Ge4SiSn in P1, triclinic, neutral Ge-on-Si antisite (next to 2 Ge and 2 Sn), 24-atom supercell, elemental reference states by PET-OMat-S (machine-learned potential) -> formation energy E_f -0.11 eV